Calculated properties

We ran HSE on Cs1 Li2 Rb1 Te2 in P4mm and found that its calculated band gap is 2.99 eV.